At the DD-PBE0 on HSE06 geometries level, a Mg atom occupying a Ga lattice site neighboring a Cd atom occupying a Ga lattice site (Mg_Ga–Cd_Ga) in GaN (charge 0, spin 1, about Cs symmetry, nucleus: Ga with 4 N at 1.92 to 1.95 Å, 3.82 Å from the atom with the most spin, mean of 2 alike) shows a nuclear quadrupole coupling constant (NQCC) of gallium-69 of -5.20 MHz and a Voronoi atomic spin population ρ of 0.000 electrons.